Computed values

DFT (r2SCAN) predicts that the Ta 4f core level of SrTa4O11 (P6322) (reference: tantalum, in space group 229) has a core-level-to-VBM binding energy difference of 23.52 eV, a shift in binding energy of 1.92 eV, a core-level shift in the initial-state approximation of 0.17 eV and a core-hole screening contribution to the binding energy shift of 1.75 eV.
hybrid DFT (HSE06) gives S 2p3/2 core-level photoemission in monoclinic Ru2SeS3 (P21) a core-level-to-VBM binding energy difference of 161.43 eV.
hybrid DFT (HSE06) predicts that Si 2p3/2 core-level photoemission in alpha-quartz silicon(IV) oxide has a core-level-to-VBM binding energy difference of 98.83 eV.
hybrid DFT (HSE06) predicts that the O 1s core level of MgZn7O8 (Cm) has a core-level-to-VBM binding energy difference of 527.22 eV.
hybrid DFT (HSE06) predicts that Sr 3d5/2 core-level photoemission in Ruddlesden-Popper distrontium titanate has a core-level-to-VBM binding energy difference of 129.42 eV.
DFT (r2SCAN) predicts that the Cd 3d core level of chalcopyrite CdGeAs2 (I-42d) (reference: cadmium, in space group 194) has a core-level-to-VBM binding energy difference of 404.71 eV, a shift in binding energy of -0.49 eV, a core-level shift in the initial-state approximation of -0.99 eV and a core-hole screening contribution to the binding energy shift of 0.50 eV.
hybrid DFT (HSE06) gives P 2p3/2 core-level photoemission in cubic In8As7P (F-43m) a core-level-to-VBM binding energy difference of 128.01 eV.
hybrid DFT (HSE06) gives Te 3d5/2 core-level photoemission in tetragonal ZnCdTe2 (P-4m2) a core-level-to-VBM binding energy difference of 569.01 eV.